Within r²SCAN, hexagonal In₃CuRh₂Mg₃ [P6̄2m, No. 189] is found to have a hyperbolic bandwidth of 0.00 eV and an average interband contribution to Im(ε) in the 800–2500 nm range of 49.
orthorhombic AuAgSrBa [Amm2, No. 38] was studied in r²SCAN, where its hyperbolic bandwidth equals 0.00 eV and its average interband contribution to Im(ε) in the 800–2500 nm range equals 24.